Simulation summary

crystal & system & functional & remark & result \\
\hline
bare c-TaN(100) (distorted) & reaction Ta(NMe2)5 → Ta(NMe2)4* + NMe2* (Ta(NMe2)5 = pentakis(dimethylamido)tantalum) at a full inhibitor layer of aniline (bound by aniline → C6H6N* + ½ H2; 3.9 per nm²), less one molecule per cell,, 1.54 nm² cell, gas at 10 Pa & transition-state theory on r²SCAN+rVV10 & not checked against measurements; a product has no bond to the surface, and might desorb; from a constrained structure, not a true saddle; its electronic state is in doubt; the ideal slab's distortion is peculiar to this cell; with estimated vibrations & base-10 logarithm of the reverse rate coefficient in s⁻¹ at 250 °C -2.1 \\
wz-CoO(0001) with 5.7 bridging OH nm⁻², as a model of the native oxide on cobalt & reaction [C4H9S]* + MoCl5 → Cl* + [C4H9S]MoCl4 at a full inhibitor layer of butanethiol (bound by BuSH + OH* → C4H9S* + H2O; 5.7 per nm²), 1.40 nm² cell, gas at 10 Pa & transition-state theory on optB88-vdW//r²SCAN+rVV10 & not checked against measurements; from a constrained structure, not a true saddle; in the adsorbed product the ligand only bridges to the surface; its electronic state is in doubt; other bonds change too; the top may be a constrained point on the way into the layer; this method nearly closes the oxide's gap; with estimated vibrations & base-10 logarithm of the reverse rate coefficient in s⁻¹ at 400 °C 8.1 \\
bare Cu(111) & reaction SiC4H11* → C4H9* + SiH* + H* at a full inhibitor layer of butylsilane (bound by SiH3(nBu) → SiC4H11* + ½ H2; 6.1 per nm²), 1.48 nm² cell & transition-state theory on rev-vdW-DF2//r²SCAN+rVV10 & r2SCAN+rVV10 missed its lab check on layers' densities and losses; a higher saddle may lie on the way; a surface atom is also pulled from its site; other bonds change too; the products may lie far above their lowest places; with estimated vibrations & base-10 logarithm of the reverse rate coefficient in s⁻¹ at 250 °C 7.5 \\
bare ruthenium(0001) & reaction C3H7O* + H2O → iPrOH + OH* at a full inhibitor layer of isopropanol (bound by iPrOH → C3H7O* + ½ H2; 3.8 per nm²), 1.57 nm² cell, gas at 10 Pa & transition-state theory on r²SCAN+rVV10 & this method missed its lab check on layers' densities and losses; a lower path may exist; a structure isn't fully relaxed & base-10 logarithm of the reverse rate coefficient in s⁻¹ at 250 °C 10.4; log10 of the reaction probability per impingement at T = 250 °C -4.4 \\